DFT results

Compound	Symmetry	System	Method	Remark	Result
ordered Hf0.5Zr0.5O2	Pc	Al-vacancy pair (Al_Hf–V_O), an ordered alloy, in its lowest form at each charge	HSE06	not checked against measurements	formation energy relative to the unstrained crystal at -1.5% hydrostatic volume strain, charge +1, Fermi energy at the valence band edge -17 meV; formation energy relative to the unstrained crystal at +1.5% hydrostatic volume strain, charge +1, Fermi energy at the valence band edge -16 meV; formation energy at -2% (001) biaxial strain relative to the unstrained crystal, charge state +1, Fermi level at the valence band maximum -158 meV; formation energy at +2% (001) biaxial strain relative to the unstrained crystal, charge state +1, Fermi level at the valence band maximum -82 meV; formation energy relative to the unstrained crystal at -1% strain under [100] uniaxial stress, charge +1, Fermi energy at the valence band edge 8 meV; formation energy relative to the unstrained crystal at +1% strain under [100] uniaxial stress, charge +1, Fermi energy at the valence band edge -34 meV
solid Al(thf)Br3	-	molecular crystal, space group P21, an ordered model of a disordered crystal	PBE0-D4//rev-vdW-DF2	the same calculation in rev-vdW-DF2 missed its lab check on differences between like compounds	vibrationless sublimation energy Δ_subE at 0 K 103.1 kJ/mol; molar sublimation enthalpy Δ_subH_m(298 K) 99.1 kJ/mol; D4 term of the sublimation energy excluding zero-point and thermal effects 82.0 kJ/mol
(100)-oriented Si0.5Ge0.5 with every surface dimer passivated as Si–OH and Ge–H, on alternate sides of the dimer row	-	etch step (*Ge)(*GeH)(*Si)Si(OH) + HF(g) + HF(g) → (*Ge)(*GeH)SiF(OH) + *SiH + HF(g) (HF breaking the Si-Si back bond, with a second HF as the proton's relay), at the Si that starts bonded to O at 1.66, Si at 2.36, Ge at 2.40 and Ge at 2.47 Å, whose 2.36 Å bond breaks, 1.22 nm² cell	transition-state theory on HSE06-D3(BJ)//r2SCAN+rVV10 with a ωB97M-V cluster correction	r2SCAN+rVV10 missed its lab check on barriers; one random arrangement of the alloy	log₁₀ of the surface reaction rate constant k (s⁻¹) from the adsorbed state at 25 °C -14.4; log₁₀ of the surface reaction rate constant k (s⁻¹) from the adsorbed state at 250 °C -2.7; log₁₀ of the surface reaction rate constant k (s⁻¹) from the adsorbed state at 600 °C 3.5
clean GaN(0001)-2×2 with Ga adatoms	-	band of the wag of H bonded to two Ga (one mode per cell) at the reacting site after the step H2O(g) → OH* + H* (at an adatom and the nearest rest atom (bare Ga and bare Ga)), 1.0 nm² cell	r2SCAN+rVV10	not checked against measurements; the product may have lower forms	IR intensity per cell with the field normal to the surface 0.0 km/mol
clean W(110)	-	ordered monolayer of the alcohol C12H26O (R-OH → RO* + ½ H2, R = dodecyl), 4.72 molecules per nm², 1 per cell	optB88-vdW on rev-vdW-DF2 geometries	not checked against measurements; noisy by about 0.05 eV	substrate workfunction (WF) before SAM deposition 5.07 eV
amorphous In-Ga-Zn-O (In:Ga:Zn = 1:3:2)	-	O atom (bonded to 3 Ga; 2.98 Å from the defect) at an O vacancy (charge 0; the missing O was bonded to 3 Ga; nearest metals Ga at 1.4 Å, Ga at 1.7 Å, Ga at 1.9 Å, Zn at 3.5 Å and Zn at 3.5 Å)	HSE06 on r2SCAN geometries	such values missed their lab check; a learned potential made the glass	¹⁷O quadrupolar coupling constant C_Q 5.99 MHz
polar Pca2_1 HfO2(001) slab between the (111) faces of two aluminum electrodes shorted together	-	8 cation planes thick, fcc Al strained to fit the film, abrupt single-domain model, polarization counted from cubic fluorite, planes counted from the interface that the polarization points away from	r2SCAN+rVV10	not checked against measurements; the electrode is strained by up to 7.3%	DOS at the Fermi level in cation layer 7 0.012 per eV per cation; DOS at the Fermi level in cation layer 8 0.27 per eV per cation
an O vacancy near the interface of Al2O3 on cation-terminated In0.5Ga0.5As(001)	-	0.8 Å into the amorphous Al2O3 from interface 2, the lower cation-terminated (001) face of In0.5Ga0.5As against Al2O3, at a site bonded to 1 Al + 1 Ga + 1 In	HSE06	one site in one model; a metastable level; includes a wider rearrangement of the stack; a lower structure may be missing; this method missed its lab check; includes rebonding	optical (vertical) defect level for charge +2 → +1, referenced to the valence band edge of In0.5Ga0.5As 1.08 eV; E_relax after vertical transition (+2 → +1) 0.73 eV; ΔQ between the relaxed geometries of charge states +2 and +1 10.5 amu^½ Å